DFT results

Formula  Method  Eckart tunneling factor at the highest transition state (100 °C)  Eckart tunneling factor at the highest transition state (200 °C)  Eckart tunneling factor at the highest transition state (300 °C)  Eckart tunneling factor at the highest transition state (400 °C)
the gas-phase ligand exchange IrCl3 + Si2H6 → IrHCl2 + SiH3SiH2Cl  ωB97M-V//ωB97X-D3(BJ)  1  1  1  1
the gas-phase silylation ScCp3 + SiH4 → Sc(SiH3)Cp2 + CpH  ωB97M-V//ωB97X-D3(BJ)  2.2  1.6  1.4  1.3